{"compound": "VB3", "space_group": "R-3m, no. 166", "system": "uniaxial [1-100] strain of +1.6%, laterally clamped", "method": "DFT-PBEsol", "density of states within about 0.2 eV of the Fermi level [states/eV per atom]": 0.171, "energy relative to the unstrained cell [meV/atom]": 3.366, "uniaxial stress, positive in tension [GPa]": 8.880}
{"compound": "SnC", "space_group": "Imm2, no. 44", "method": "rev-vdW-DF2", "density of states within about 0.2 eV of the Fermi level [states/eV per atom]": 0.240}
{"compound": "Li2RhO3", "space_group": "Immm", "system": "on the lattice of Li2TaO3", "method": "DFT-PBEsol", "density of states within about 0.2 eV of the Fermi level [states/eV per atom]": 0.661}
{"compound": "Sn4Cu2La3", "space_group": "C2/m, no. 12", "system": "biaxially strained by +1% in the (100) plane", "method": "DFT (LDA)", "density of states within about 0.2 eV of the Fermi level [states/eV per atom]": 0.423}